First-principles data

InSn2Br5 (space group I4/mcm), hole carriers; HSE06 + spin-orbit coupling; Seebeck coefficient S at T = 300 K and doping concentration 1e+18 cm⁻³: 657 μV K⁻¹; Seebeck coefficient S at T = 300 K and doping concentration 1e+19 cm⁻³: 458 μV K⁻¹; Seebeck coefficient S at T = 300 K and doping concentration 1e+20 cm⁻³: 260 μV K⁻¹; Seebeck coefficient S at T = 300 K and doping concentration 1e+21 cm⁻³: 72 μV K⁻¹